crystal	space group	system	functional	defect formation energy [eV]
NaAgTe	P4/nmm, #129	V(Na)[0] center, pure-element reservoirs, 24-atom supercell	SevenNet-l3i5 (machine-learned potential)	1.5